DFT results

r²SCAN shifted to the HSE06 gap predicts that CePaN2Te in I4mm has an index of refraction n for 589 nm light of 2.02.

r²SCAN+rVV10 shifted to the HSE06 gap gives triclinic Tl2MnSiS4 in P-1, No. 2 an index of refraction at 589 nm for light polarized almost perpendicular to the ac-plane of 2.56, an index of refraction at 3° to the a-axis for a wavelength of 589 nm of 2.62 and a n (λ = 589 nm, E nearly ⊥ ab) of 2.64.